compound, symmetry, system, functional, remark, result, experiment
Ga3SbAs2, P3m1, -, LDA, -, volume per atom 24.1 Å³/atom, -
Cu2AlGaO4, P-3m1, -, LDA, -, volume per atom 10.2 Å³/atom, -
BiSb (bismuth antimonide), P2/m, -, GGA-PBEsol, -, unit-cell parameter a 4.571 Å; unit-cell edge length b 13.27 Å; unit-cell parameter c 6.410 Å; crystallographic density D_x 8.491 g/cm3; average nearest-neighbor distance 2.965 Å; cell angle beta (conventional cell) 93.52 deg, "BiSb (R-3m): density = 8.392 g/cm³ (284.15 K, specific gravity of Bi-Sb alloy)"
tetragonal SrHfO3, I4/mcm, -, vdW-DF, -, volume per atom 14.3 Å³/atom, -
ordered Ge0.625Si0.375, P3m1, external pressure of 1.5 GPa, GGA-PBE, -, unit-cell parameter a 3.959 Å; unit-cell parameter c 13.00 Å; crystallographic density D_x 4.211 g/cm3; average nearest-neighbor distance 2.417 Å; shortest Ge nearest-neighbour distance 2.403 Å; largest Ge–ligand distance in the first coordination shell 2.475 Å, -
AlB5Sb6, P-62m, -, PBE+D3, -, formation energy 0.87 eV atom⁻¹, -
palladium gold lead antimonide PdAuPb4Sb4, C222, cell parameters taken from PdAuSn4Sb4, GGA-PBEsol, -, density of electronic states g(E) within roughly 0.2 eV on either side of the Fermi level 0.475 states/eV per atom, -
intermetallic Ni4Al3Sn, Im-3m, -, r²SCAN, -, density of electronic states g(E) within roughly 0.2 eV on either side of the Fermi level 0.329 states/eV per atom; Hill-averaged shear modulus G_H 71.15 GPa; E_Hill 187.5 GPa; second-order elastic constant C11 219.0 GPa; second-order elastic constant C12 146.9 GPa; second-order elastic constant C44 111.9 GPa, -
NaSH, P21/m, -, LDA, doubtful: it relaxed to a cell whose proportions differ from the given one's by over 8%, formation energy -0.86 eV atom⁻¹, NaSH (R-3m): formation enthalpy = -237.23 kJ/mol (298 K)
HfCdAs2O8, I-4m2, -, HSE06@PBE, -, computed minimum direct energy gap 5.111 eV, -
strontium zirconium ruthenium oxide Sr2ZrRuO6, I4/m, -, GGA-PBEsol, -, volume per atom 12.8 Å³/atom, -
aluminum tin nitride AlSn2N, P63/mmc, -, PET-OMAD-S (machine-learned potential), -, second-order elastic constant C44 20.15 GPa; Voigt-Reuss-Hill Poisson ratio ν_VRH 0.339; polycrystalline longitudinal sound velocity 3.909 km s⁻¹; transverse acoustic velocity v_T in polycrystalline form 1.928 km s⁻¹; θ_D^el 245.2 K, -